| Crystal | Symmetry | System | Method | MLIP adsorption energy of O (MLIP-relaxed structure, no DFT relaxation) [eV] |
|---|---|---|---|---|
| Mn2Ni5Ge | P4/mmm | (112) surface | learned potential, on a structure that it relaxed and DFT didn't | -0.13 |
| MnCo5 intermetallic | #189 | (0001) facet, slab: large | learned potential, on a structure that it relaxed and DFT didn't | -0.488 |
| eta-Ta2N3 | Pnma | (013) surface, slab: large | learned potential, on a structure that it relaxed and DFT didn't | -0.053 |
| Fe2Pt3Al intermetallic | #123 | (1 0 3) facet, slab: large | learned potential, on a structure that it relaxed and DFT didn't | -0.584 |